With r²SCAN's bands fitted to HSE06's (with spin-orbit coupling), we obtain for Ge$_{4}$Se$_{3}$S (space group R3m) (temperature: 600, bands: hse06, carriers: holes, doping: 19) a band gap of the bands used, in HSE06 with spin-orbit coupling of 0.27 eV.

With r²SCAN+rVV10, we obtain for the (11-24) surface of NiAs-type MgTe (space group P63/mmc) a surface energy of 0.54 J/m2.